Relaxed structures from a DFT study of an Al vacancy near the interface of Al2O3 on Al0.25Ga0.75N(0001)

They can include metastable forms and reference structures, such as a clean host or a free molecule. Learned potentials proposed many of the starting structures, and made any amorphous part.

A periodic cell (Al70Ga56H4N75O79, charge +1, net moment 2 μB), relaxed in HSE06:
284
Lattice="11.4785 0 0 -0.4415 11.47 0 -0.3357 -0.4538 23.5157" pbc="T T T"
N 3.505 0.888 0.035
N 5.59 3.18 0.035
N 2.534 4 0.127
N 10.967 4.796 0.142
N 7.86 5.489 0.075
N 0.82 10.099 0.073
N 0.367 1.69 0.211
N 8.737 2.395 0.156
N 4.729 6.29 0.204
N 6.941 8.592 0.209
N 6.548 0.165 0.335
N 1.75 7.088 0.295
N 10.061 7.846 0.312
N 3.971 9.333 0.291
N 9.135 10.934 0.308
Al 5.185 1.462 0.742
Ga 2.19 2.184 0.74
Ga 7.361 3.718 0.699
Ga 10.485 3.008 0.77
Ga 4.326 4.469 0.767
Ga 1.237 5.264 0.824
Ga 9.584 6.013 0.819
Ga 6.551 6.762 0.792
Ga 2.579 10.626 0.781
Ga 10.969 11.347 0.813
Al 8.298 0.717 0.884
Al 3.502 7.575 0.863
Ga 0.367 8.36 0.859
Ga 8.693 9.102 0.893
Al 5.686 9.838 0.891
N 5.165 1.412 2.678
N 2.145 2.186 2.711
N 10.506 2.987 2.719
N 7.39 3.74 2.693
N 4.308 4.506 2.726
N 6.517 6.811 2.743
N 2.545 10.683 2.739
N 8.242 0.696 2.76
N 1.233 5.322 2.772
N 9.603 6.035 2.773
N 3.393 7.576 2.751
N 0.386 8.326 2.801
N 8.728 9.108 2.814
N 5.659 9.905 2.772
N 10.942 11.387 2.757
Al 6.5 0.206 3.338
Al 3.434 0.95 3.344
Ga 5.627 3.212 3.326
Ga 0.355 1.713 3.364
Ga 8.724 2.489 3.359
Ga 2.542 3.994 3.351
Ga 10.939 4.767 3.385
Ga 7.823 5.519 3.366
Ga 4.747 6.298 3.36
Al 1.671 7.066 3.384
Ga 10.065 7.827 3.396
Ga 6.958 8.589 3.407
Ga 3.862 9.384 3.364
Ga 0.798 10.133 3.407
Ga 9.158 10.906 3.402
N 6.51 0.219 5.233
N 3.381 0.927 5.257
N 0.285 1.747 5.322
N 8.755 2.505 5.317
N 5.618 3.243 5.28
N 2.52 4.011 5.301
N 10.899 4.74 5.345
N 7.784 5.575 5.321
N 4.772 6.345 5.318
N 1.634 7.072 5.285
N 3.819 9.424 5.327
N 10.019 7.87 5.354
N 6.982 8.584 5.359
N 0.794 10.155 5.356
N 9.15 10.867 5.36
Ga 8.264 0.714 5.934
Ga 5.154 1.456 5.902
Ga 2.075 2.225 5.947
Al 10.474 2.991 5.939
Ga 7.384 3.763 5.917
Ga 4.296 4.535 5.896
Ga 1.194 5.286 5.947
Ga 9.575 6.057 5.927
Al 6.504 6.838 5.923
Ga 3.399 7.606 5.908
Al 8.717 9.117 5.947
Ga 5.639 9.909 5.883
Al 2.512 10.675 5.929
Ga 11.362 -0.051 5.972
Ga 0.325 8.363 5.963
N 5.131 1.471 7.841
N 10.45 2.953 7.849
N 4.233 4.541 7.836
N 6.484 6.856 7.821
N 5.598 9.934 7.822
N 2.499 10.649 7.842
N -0.099 -0.012 7.95
N 8.258 0.75 7.902
N 2.013 2.275 7.906
N 7.39 3.743 7.866
N 1.2 5.28 7.921
N 9.567 6.058 7.873
N 3.381 7.671 7.869
N 0.309 8.37 7.937
N 8.727 9.144 7.853
Al 3.857 9.445 8.31
Ga 5.58 3.259 8.441
Ga 4.695 6.35 8.422
Ga 6.932 8.666 8.449
Ga 6.467 0.244 8.514
Al 0.29 1.748 8.505
Al 8.701 2.505 8.454
Al 2.524 4.018 8.46
Ga 10.857 4.762 8.488
Ga 7.787 5.556 8.47
Ga 1.638 7.094 8.525
Ga 10.013 7.829 8.525
Ga 9.152 10.932 8.524
Ga 3.364 0.966 8.567
Ga 0.759 10.15 8.565
N 4.085 9.614 10.166
N 8.712 2.55 10.339
N 4.67 6.331 10.344
N 3.342 1.066 10.442
N 5.561 3.305 10.369
N 2.569 4.081 10.358
N 7.726 5.58 10.424
N 6.94 8.746 10.401
N 6.457 0.294 10.501
N 0.233 1.758 10.452
N 10.778 4.735 10.469
N 1.54 7.027 10.509
N 9.983 7.77 10.484
N 9.138 10.947 10.507
O 0.419 10.039 10.551
Ga 7.317 3.765 10.948
Ga 1.12 5.203 10.878
Ga 6.41 6.91 10.927
Ga 5.026 1.553 11.031
Ga 2.058 2.288 10.959
Al 10.384 2.989 11.023
Al 4.324 4.573 10.957
Ga 8.735 9.144 11.035
N 3.154 9.265 10.954
Al 5.703 10.015 11.046
Ga 8.233 0.8 11.051
Ga 11.3 0.015 11.178
Ga 9.445 6.025 11.17
Ga 3.298 7.356 11.209
Ga 0.228 8.243 11.193
H 8.352 0.851 12.591
O 4.71 4.729 12.672
O 1.075 5.039 12.719
O 6.486 7.334 12.701
O 7.249 3.377 12.781
O 5.284 9.862 12.758
O 1.787 2.438 12.866
O 10.357 2.982 12.857
O 9.057 8.929 12.888
O 4.647 2.014 12.965
O 8.936 6.134 13.035
O 3.767 7.265 12.957
O 0.195 7.93 13.139
O 3.05 -0.225 13.427
O -0.068 -0.043 13.425
Al 8.023 7.619 13.51
Al 0.514 3.559 13.581
Al 3.076 1.596 13.716
Al 8.688 2.84 13.716
Al 5.569 3.425 13.679
Al 0.829 6.375 13.842
Al 5.199 8.136 13.752
Al 4.221 10.665 13.906
Al 3.987 5.742 14.026
Al 10.419 8.903 14.202
Al 1.054 11.107 14.297
O 8.6 1.245 14.616
O -0.43 5.443 14.655
Al 10.139 0.343 14.809
Al 9.268 5.692 14.817
O 2.33 6.118 14.765
O 6.952 8.459 14.765
O 4.32 4.1 14.922
O 4.241 9.264 14.929
O 5.236 0.49 14.999
O 8.997 3.923 15.027
O 5.09 6.745 14.993
O 6.617 2.851 15.122
O 9.585 7.557 15.108
O 2.071 1.074 15.237
O 0.611 9.671 15.188
O 9.405 10.132 15.154
O 0.86 3.423 15.294
Al 6.955 1.076 15.44
O 7.513 5.79 15.565
Al 7.945 9.457 15.855
Al 6.494 7.166 16.058
O 10.815 1.223 16.197
Al 7.512 4.054 16.202
O 7.037 10.881 16.249
Al -0.119 4.735 16.309
Al 0.976 2.004 16.446
Al 2.306 6.337 16.514
Al 4.031 9.002 16.634
Al 4.681 0.804 16.687
Al 4.434 3.994 16.653
O 2.483 8.105 16.742
Al 0.968 9.099 16.847
O 9.693 5.623 16.931
O 0.7 6.096 16.999
O 7.951 8.134 17.036
O 3.877 2.335 17.124
Al 9.614 7.415 17.076
O 6.294 1.34 17.165
O 6.024 4.412 17.344
O 5.305 7.914 17.273
O 10.8 8.761 17.322
O 3.293 5.163 17.392
O 4.007 10.652 17.381
O -0.076 3.329 17.463
Al 9.902 2.175 17.601
O 8.615 3.437 17.572
Al 7.303 0.14 17.859
O 1.642 1.351 18.058
O 8.843 0.816 18.168
O 1.616 9.802 18.378
Al 9.104 4.909 18.539
Al 3.287 2.249 18.857
O 9.799 7.237 18.948
Al 5.093 7.563 18.997
Al 10.32 9.141 19.042
Al 1.585 -0.098 19.129
O 6.009 10.69 19.102
O 2.121 3.601 19.24
Al 5.922 4.524 19.163
O -0.562 10.879 19.178
O 10.606 1.993 19.31
Al 0.3 3.323 19.308
Al 2.95 5.223 19.296
O 3.787 8.738 19.295
O 8.735 9.983 19.27
Al 4.177 10.562 19.309
O 10.689 4.805 19.432
O 4.685 5.909 19.387
O 1.732 6.573 19.395
Al 9.917 0.342 19.508
O 3.502 0.525 19.485
O 4.789 3.179 19.562
O 7.617 4.992 19.577
Al 1.994 8.369 19.58
Al -0.152 6.549 19.676
O 6.532 7.972 19.837
Al 7.169 9.546 19.757
O 0.204 8.434 20.015
O 1.642 -0.35 21.022
O 9.28 0.531 21.209
O 6.74 2.006 21.202
O 0.539 3.469 21.21
O 3.058 5.02 21.205
O 4.047 10.531 21.233
O 3.411 2.191 21.442
O 5.833 4.671 21.395
O 10.831 6.239 21.438
O 2.11 8.598 21.391
Al 5.239 2.836 21.451
O 8.982 3.737 21.489
Al 7.638 5.019 21.542
O 7.259 9.65 21.52
Al 3.219 0.371 21.585
O 8.04 6.814 21.613
O 4.852 7.556 21.622
O 10.049 9.189 21.618
Al 0.516 9.51 21.642
Al 8.347 2.028 21.784
Al 2.237 3.537 21.76
Al 10.625 4.436 21.758
Al 4.493 5.806 21.849
Al 6.653 7.97 21.793
Al 9.658 7.44 21.993
Al 3.719 8.923 21.953
Al 8.774 10.398 22
H 0.029 1.223 22.708
H 6.235 -0.321 22.827
H 1.391 6.655 22.791

A periodic cell (Al70Ga56H4N75O79, charge +1, net moment 2 μB), relaxed in HSE06:
284
Lattice="11.4785 0 0 -0.4415 11.47 0 -0.3357 -0.4538 23.5157" pbc="T T T"
N 3.503 0.887 0.039
N 5.589 3.177 0.039
N 2.531 3.999 0.13
N 10.965 4.794 0.145
N 7.858 5.488 0.077
N 0.817 10.098 0.077
N 0.364 1.686 0.217
N 8.734 2.392 0.16
N 4.727 6.289 0.207
N 6.938 8.592 0.211
N 6.544 0.162 0.34
N 1.746 7.086 0.299
N 10.057 7.846 0.319
N 3.967 9.332 0.293
N 9.131 10.933 0.315
Al 5.182 1.458 0.749
Ga 2.188 2.181 0.744
Ga 7.358 3.716 0.701
Ga 10.483 3.005 0.774
Ga 4.324 4.466 0.77
Ga 1.234 5.262 0.828
Ga 9.582 6.01 0.822
Ga 6.549 6.762 0.795
Ga 2.576 10.624 0.785
Ga 10.966 11.343 0.821
Al 8.293 0.714 0.891
Al 3.499 7.573 0.865
Ga 0.364 8.36 0.865
Ga 8.688 9.101 0.9
Al 5.681 9.835 0.895
N 5.161 1.4 2.687
N 2.142 2.177 2.717
N 10.502 2.979 2.722
N 7.388 3.732 2.694
N 4.306 4.497 2.728
N 6.516 6.805 2.747
N 2.541 10.675 2.743
N 8.235 0.687 2.769
N 1.229 5.315 2.775
N 9.602 6.029 2.775
N 3.391 7.569 2.753
N 0.383 8.322 2.807
N 8.722 9.102 2.821
N 5.654 9.896 2.776
N 10.939 11.379 2.765
Ga 5.626 3.202 3.326
Al 6.495 0.192 3.351
Al 3.429 0.938 3.355
Ga 0.351 1.706 3.368
Ga 8.72 2.481 3.364
Ga 2.538 3.986 3.352
Ga 10.936 4.759 3.389
Ga 7.822 5.51 3.367
Ga 4.745 6.289 3.36
Al 1.668 7.059 3.387
Ga 10.06 7.821 3.4
Ga 6.952 8.585 3.417
Ga 3.857 9.377 3.369
Ga 0.798 10.128 3.419
Ga 9.153 10.899 3.409
N 6.501 0.191 5.25
N 3.375 0.906 5.272
N 0.279 1.737 5.326
N 8.751 2.489 5.323
N 5.618 3.225 5.279
N 2.516 3.996 5.301
N 10.897 4.727 5.348
N 7.786 5.559 5.321
N 4.773 6.327 5.317
N 1.631 7.06 5.287
N 3.812 9.407 5.33
N 10.014 7.86 5.356
N 6.972 8.576 5.371
N 0.796 10.148 5.372
N 9.145 10.856 5.366
Ga 8.255 0.697 5.942
Ga 5.149 1.44 5.906
Ga 2.069 2.211 5.949
Al 10.468 2.979 5.946
Ga 7.382 3.748 5.921
Ga 4.295 4.515 5.89
Ga 1.192 5.275 5.948
Ga 9.575 6.046 5.929
Al 6.507 6.821 5.918
Ga 3.401 7.59 5.907
Ga 5.616 9.884 5.917
Ga 11.356 -0.061 5.977
Ga 0.321 8.352 5.964
Al 8.712 9.105 5.953
Al 2.517 10.652 5.961
N 5.122 1.451 7.842
N 4.235 4.507 7.826
N 6.498 6.831 7.811
N 8.237 0.728 7.911
N 2.004 2.262 7.907
N 10.441 2.942 7.858
N 7.389 3.723 7.87
N 1.202 5.27 7.924
N 9.573 6.045 7.875
N 3.39 7.63 7.859
N 0.308 8.359 7.935
N 8.723 9.13 7.859
N 5.557 9.889 7.873
N 2.509 10.614 7.892
N -0.111 -0.019 7.952
Ga 5.581 3.233 8.444
Ga 4.716 6.308 8.398
Al 3.828 9.377 8.411
Ga 6.443 0.213 8.519
Al 0.282 1.739 8.511
Al 8.693 2.482 8.466
Al 2.525 4.005 8.459
Ga 10.863 4.751 8.494
Ga 7.798 5.535 8.471
Ga 1.643 7.087 8.512
Ga 10.016 7.816 8.53
Ga 6.933 8.637 8.452
Ga 9.14 10.92 8.531
Ga 3.355 0.96 8.572
Ga 0.741 10.144 8.571
N 4.73 6.269 10.309
N 3.953 9.267 10.345
N 3.328 1.081 10.442
N 8.706 2.517 10.354
N 5.569 3.275 10.374
N 2.575 4.084 10.354
N 7.76 5.554 10.425
N 6.934 8.715 10.398
N 6.387 0.222 10.494
N 0.223 1.758 10.457
N 10.815 4.744 10.474
N 1.628 7.102 10.502
N 10.003 7.765 10.49
O 0.362 10.048 10.53
N 9.11 10.942 10.513
Ga 7.322 3.748 10.95
Al 4.333 4.553 10.948
Ga 1.167 5.255 10.874
Ga 6.443 6.871 10.93
Ga 5.013 1.537 11.043
Ga 2.042 2.298 10.967
Al 10.384 2.993 11.025
Ga 8.732 9.132 11.033
Al 5.639 9.929 11.042
Ga 8.176 0.758 11.058
Ga 3.441 7.445 11.087
N 2.97 9.757 11.094
Ga 11.269 0.023 11.183
Ga 9.47 6.021 11.176
Ga 0.257 8.261 11.194
H 8.226 0.794 12.6
O 4.716 4.748 12.659
O 1.088 5.072 12.709
O 6.503 7.34 12.695
O 7.247 3.392 12.787
O 5.298 9.879 12.775
O 1.775 2.468 12.871
O 10.348 3.002 12.858
O 3.801 7.337 12.872
O 9.062 8.938 12.886
O 4.635 2.035 12.971
O 8.945 6.14 13.037
O 0.197 7.954 13.134
O -0.074 -0.029 13.426
O 3.049 -0.187 13.455
Al 8.034 7.626 13.51
Al 0.502 3.604 13.586
Al 3.062 1.63 13.73
Al 8.686 2.865 13.723
Al 5.564 3.445 13.681
Al 5.213 8.172 13.734
Al 0.833 6.405 13.831
Al 4.219 10.688 13.908
Al 3.992 5.788 13.979
Al 10.421 8.923 14.198
Al 1.049 11.129 14.305
O 8.602 1.264 14.605
O -0.421 5.441 14.632
O 2.351 6.173 14.731
Al 10.137 0.361 14.811
Al 9.275 5.704 14.82
O 6.959 8.477 14.758
O 4.319 4.135 14.911
O 4.242 9.284 14.929
O 5.244 0.508 15.002
O 8.998 3.939 15.037
O 5.088 6.777 14.962
O 6.615 2.87 15.125
O 9.597 7.569 15.104
O 2.054 1.099 15.246
O 0.608 9.688 15.19
O 9.405 10.148 15.152
O 0.867 3.446 15.297
Al 6.958 1.094 15.438
O 7.513 5.808 15.564
Al 7.945 9.475 15.853
Al 6.49 7.184 16.044
O 10.807 1.245 16.201
Al 7.508 4.072 16.206
Al -0.112 4.752 16.303
O 7.042 10.901 16.25
Al 0.969 2.025 16.451
Al 2.321 6.362 16.487
Al 4.43 4.015 16.641
Al 4.034 9.023 16.631
Al 4.687 0.822 16.687
O 2.488 8.126 16.739
Al 0.967 9.109 16.846
O 9.703 5.64 16.92
O 0.71 6.128 16.956
O 7.953 8.15 17.029
O 3.878 2.353 17.118
Al 9.616 7.431 17.069
O 6.298 1.358 17.167
O 6.019 4.429 17.342
O 5.303 7.923 17.264
O 10.799 8.775 17.324
O 3.289 5.184 17.38
O 4.009 10.669 17.383
O -0.076 3.348 17.464
Al 9.898 2.195 17.606
O 8.614 3.461 17.577
Al 7.303 0.155 17.862
O 1.64 1.367 18.063
O 8.84 0.834 18.175
O 1.613 9.812 18.38
Al 9.106 4.938 18.539
Al 3.285 2.261 18.852
O 9.795 7.239 18.942
Al 5.092 7.572 18.99
Al 10.317 9.155 19.042
Al 1.584 -0.086 19.131
O 6.009 10.701 19.103
O 2.122 3.616 19.233
Al 5.919 4.532 19.161
O -0.564 10.891 19.181
O 10.606 2.007 19.311
Al 0.302 3.337 19.308
Al 2.945 5.239 19.288
O 3.786 8.746 19.291
O 8.733 9.993 19.271
Al 4.176 10.573 19.309
O 10.691 4.819 19.43
O 4.681 5.917 19.382
O 1.722 6.583 19.388
Al 9.917 0.356 19.511
O 3.499 0.535 19.486
O 4.79 3.183 19.561
O 7.615 5.005 19.577
Al 1.991 8.379 19.577
Al -0.157 6.561 19.686
O 6.528 7.982 19.835
Al 7.166 9.556 19.759
O 0.197 8.443 20.016
O 1.64 -0.344 21.025
O 9.281 0.537 21.214
O 6.74 2.011 21.204
O 0.54 3.48 21.209
O 3.054 5.03 21.204
O 4.044 10.536 21.233
O 3.409 2.198 21.444
Al 5.237 2.839 21.449
O 5.829 4.675 21.396
O 10.825 6.245 21.444
O 2.106 8.603 21.389
O 8.98 3.741 21.491
Al 7.635 5.023 21.542
O 7.256 9.656 21.522
Al 3.217 0.377 21.588
O 8.036 6.819 21.615
O 4.849 7.56 21.624
O 10.045 9.193 21.624
Al 0.514 9.515 21.646
Al 8.345 2.032 21.788
Al 2.237 3.544 21.763
Al 10.623 4.44 21.762
Al 6.649 7.975 21.794
Al 4.489 5.81 21.851
Al 9.652 7.445 22.002
Al 3.715 8.927 21.954
Al 8.771 10.403 22.005
H 0.027 1.218 22.714
H 6.232 -0.323 22.832
H 1.385 6.654 22.795

A periodic cell (Al70Ga56H4N75O79, net moment 1 μB), relaxed in HSE06:
284
Lattice="11.4785 0 0 -0.4415 11.47 0 -0.3357 -0.4538 23.5157" pbc="T T T"
N 3.503 0.898 0.014
N 5.595 3.191 0.051
N 2.546 4.008 0.119
N 10.964 4.809 0.104
N 7.864 5.507 0.088
N 0.813 10.106 0.065
N 0.367 1.692 0.199
N 8.739 2.405 0.167
N 4.728 6.304 0.201
N 6.93 8.605 0.197
N 6.543 0.171 0.322
N 1.746 7.092 0.281
N 10.051 7.862 0.344
N 3.952 9.342 0.258
N 9.122 10.937 0.324
Al 5.182 1.465 0.723
Ga 2.193 2.19 0.711
Ga 10.491 3.023 0.741
Ga 7.368 3.728 0.69
Ga 4.33 4.48 0.756
Ga 1.23 5.26 0.788
Ga 9.594 6.009 0.805
Ga 6.551 6.771 0.776
Al 3.498 7.58 0.837
Ga 0.369 8.363 0.846
Ga 2.574 10.636 0.752
Ga 10.963 11.349 0.8
Al 8.29 0.726 0.879
Ga 8.674 9.109 0.895
Al 5.67 9.843 0.859
N 5.17 1.389 2.669
N 2.153 2.163 2.693
N 10.515 2.966 2.699
N 7.399 3.72 2.689
N 4.316 4.484 2.719
N 1.238 5.293 2.746
N 6.525 6.791 2.733
N 3.401 7.553 2.727
N 5.659 9.884 2.746
N 2.551 10.664 2.719
N 10.946 11.365 2.748
N 8.24 0.678 2.757
N 9.615 6.007 2.762
N 0.394 8.303 2.79
N 8.723 9.087 2.813
Al 6.502 0.176 3.324
Al 3.441 0.925 3.322
Ga 0.362 1.694 3.336
Ga 8.736 2.469 3.343
Ga 5.638 3.188 3.305
Ga 2.548 3.97 3.325
Ga 7.834 5.495 3.346
Ga 4.755 6.273 3.334
Al 1.68 7.032 3.35
Ga 3.867 9.358 3.33
Ga 10.95 4.739 3.369
Ga 10.066 7.799 3.364
Ga 6.953 8.569 3.391
Ga 0.807 10.109 3.383
Ga 9.158 10.884 3.381
N 6.518 0.158 5.224
N 3.398 0.876 5.246
N 1.655 7.005 5.245
N 0.3 1.704 5.297
N 8.774 2.453 5.306
N 5.64 3.192 5.266
N 2.535 3.956 5.282
N 10.918 4.683 5.332
N 7.805 5.52 5.303
N 4.791 6.285 5.293
N 10.023 7.812 5.318
N 6.983 8.536 5.344
N 3.836 9.363 5.29
N 0.818 10.105 5.338
N 9.158 10.817 5.337
Ga 11.372 -0.099 5.928
Ga 8.275 0.66 5.914
Ga 5.176 1.407 5.874
Ga 2.082 2.173 5.915
Al 10.491 2.937 5.934
Ga 7.408 3.711 5.904
Ga 4.312 4.478 5.871
Ga 1.211 5.229 5.931
Ga 9.595 6 5.908
Al 6.524 6.779 5.894
Ga 3.418 7.543 5.87
Ga 0.337 8.289 5.897
Al 8.726 9.058 5.913
Ga 5.637 9.846 5.883
Al 2.548 10.608 5.891
N 5.157 1.404 7.825
N 4.256 4.449 7.814
N 6.519 6.769 7.784
N 3.409 7.566 7.814
N 0.335 8.258 7.843
N 8.741 9.058 7.812
N 5.587 9.843 7.832
N 2.567 10.568 7.82
N -0.081 -0.084 7.886
N 8.262 0.672 7.881
N 2.034 2.189 7.895
N 10.477 2.871 7.851
N 7.423 3.665 7.858
N 1.231 5.19 7.909
N 9.6 5.972 7.853
Ga 3.39 0.894 8.441
Ga 5.618 3.192 8.422
Ga 4.738 6.258 8.383
Ga 6.95 8.575 8.423
Al 3.86 9.307 8.371
Ga 0.794 10.048 8.421
Ga 6.481 0.153 8.5
Al 0.304 1.651 8.512
Al 8.726 2.416 8.458
Al 2.551 3.934 8.45
Ga 10.89 4.683 8.497
Ga 7.824 5.483 8.462
Ga 1.668 7.011 8.491
Ga 10.045 7.75 8.485
Ga 9.169 10.844 8.474
N 4.048 9.117 10.241
N 8.741 2.425 10.347
N 4.746 6.215 10.293
N 0.566 9.888 10.336
N 3.414 1.128 10.386
N 5.599 3.219 10.354
N 2.617 3.948 10.357
N 7.786 5.488 10.413
N 10.029 7.696 10.434
N 6.927 8.638 10.361
N 9.161 10.826 10.423
N 6.427 0.155 10.485
N 0.254 1.623 10.472
N 10.849 4.649 10.474
N 1.671 6.975 10.47
Ga 7.376 3.68 10.95
Ga 1.202 5.155 10.897
Ga 6.463 6.802 10.948
Al 10.415 2.89 11.049
Al 4.366 4.503 10.954
Ga 8.726 9.04 10.993
Al 5.619 9.851 11.012
Ga 8.261 0.646 11.06
Ga 5.167 1.506 11.104
Ga 1.99 2.242 11.061
Ga 3.463 7.447 11.054
Ga -0.567 11.244 11.137
Ga 9.504 5.956 11.185
Ga 0.297 8.141 11.169
H 8.311 0.631 12.603
O 4.77 4.72 12.65
O 1.16 4.928 12.723
O 6.52 7.281 12.708
O 5.232 9.822 12.723
O 7.282 3.3 12.772
O 3.814 7.303 12.843
O 8.981 8.849 12.811
O -0.284 10.464 12.847
O 4.678 2.024 12.914
O 1.815 2.353 12.939
O 10.368 2.932 12.868
O 8.966 6.054 13.012
O 0.197 7.759 13.033
O 3.023 -0.231 13.391
Al 8.056 7.548 13.562
Al 5.607 3.432 13.701
Al 0.496 3.51 13.671
Al 5.223 8.151 13.722
Al 3.166 1.571 13.798
Al 8.713 2.822 13.771
Al 0.856 6.301 13.81
Al 4.213 10.647 13.898
Al 4.024 5.768 13.971
Al 10.449 9.008 13.958
Al 0.928 10.899 14.066
O -0.377 5.3 14.593
O 8.637 1.259 14.66
O 2.381 6.138 14.706
O 6.941 8.52 14.736
O 0.414 0.694 14.817
Al 9.331 5.676 14.817
O 5.354 0.45 14.879
O 4.355 4.145 14.912
O 4.225 9.25 14.908
O 5.093 6.777 14.961
O 9.609 7.584 14.981
O 6.64 2.895 15.133
O 8.994 3.93 15.056
O 0.67 9.502 15.103
O 9.438 10.185 15.073
Al 10.153 0.444 15.249
O 0.828 3.308 15.393
Al 6.952 1.085 15.455
O 2.857 1.233 15.495
O 7.523 5.855 15.484
Al 7.974 9.521 15.807
Al 6.5 7.221 16.032
Al 7.513 4.137 16.214
Al 0.964 1.726 16.298
Al -0.094 4.723 16.334
O 7.183 10.971 16.352
Al 4.415 0.926 16.482
Al 2.33 6.396 16.451
Al 4.027 9.071 16.622
O 10.569 1.312 16.688
Al 4.425 4.086 16.658
O 9.72 5.683 16.805
O 0.697 6.196 16.846
O 2.51 8.135 16.758
Al 0.959 9.07 16.786
Al 9.641 7.457 16.945
O 7.983 8.164 16.964
O 6.143 1.331 17.077
O 3.963 2.516 17.288
O 6.016 4.559 17.331
O 5.314 7.973 17.254
O 10.773 8.799 17.31
O 3.934 10.721 17.328
O 3.276 5.255 17.395
O -0.204 3.541 17.624
O 8.539 3.66 17.671
Al 9.791 2.394 17.844
Al 7.202 0.28 17.906
O 1.602 1.319 17.957
O 1.549 9.818 18.354
O 8.613 1.064 18.482
Al 9.124 5.188 18.57
Al 3.384 2.333 18.93
O 9.749 7.087 18.856
Al 5.074 7.61 18.972
Al 10.302 9.255 18.981
Al 1.546 -0.049 19.082
Al 5.945 4.597 19.149
O 5.939 10.73 19.095
O 8.705 10.02 19.241
Al 4.119 10.612 19.229
O -0.609 10.953 19.185
Al 0.308 3.382 19.341
O 2.148 3.625 19.284
Al 2.926 5.284 19.285
O 3.748 8.769 19.266
O 4.671 5.957 19.404
O 1.671 6.602 19.375
Al 9.877 0.43 19.547
O 3.451 0.575 19.499
O 10.606 2.068 19.463
Al 1.944 8.405 19.529
O 4.87 3.238 19.642
O 10.644 4.85 19.619
O 7.595 5.121 19.626
Al -0.187 6.601 19.726
Al 7.128 9.619 19.74
O 6.508 8.032 19.826
O 0.115 8.461 19.968
O 1.609 -0.325 21.008
O 0.56 3.516 21.242
O 3.039 5.085 21.209
O 4.007 10.551 21.202
O 9.292 0.551 21.27
O 6.734 1.992 21.26
O 2.056 8.617 21.346
O 3.424 2.226 21.436
Al 3.203 0.398 21.538
Al 5.266 2.875 21.472
O 8.946 3.77 21.512
O 5.834 4.716 21.461
Al 7.628 5.066 21.546
O 10.844 6.336 21.497
O 7.239 9.696 21.511
O 8.034 6.869 21.632
O 4.834 7.595 21.616
O 10.033 9.225 21.644
Al 0.483 9.546 21.625
Al 2.252 3.576 21.742
Al 10.607 4.487 21.672
Al 8.351 2.053 21.789
Al 4.489 5.843 21.837
Al 6.635 8.012 21.767
Al 3.676 8.947 21.905
Al 9.641 7.49 22.034
Al 8.754 10.421 22.015
H 0.027 1.222 22.695
H 6.237 -0.303 22.814
H 1.374 6.66 22.778
